Computed values

wurtzite GaN (space group P63mc, hexagonal), nitrogen–scandium complex (N(i)–Sc(Ga)), net spin 2 μB at charge +1 and 1 μB at charge 0 | HSE06 | transition level above valence band (+1/0): 1.39 eV | transition level below conduction band (+1/0): 1.82 eV
zircon-type HfSiO4, lanthanum–aluminum complex (LaHf–AlSi), charge -1, spin 1/2, about C1 symmetry, nucleus: Si with 4 O at 1.62 to 1.64 Å, 2.95 Å from the atom with the most spin | HSE06 | net spin on the atom (in its Voronoi cell): -0.002 electrons | net s spin on the atom (in its PAW sphere): -0.001 electrons | net p spin on the atom (in its PAW sphere): -0.001 electrons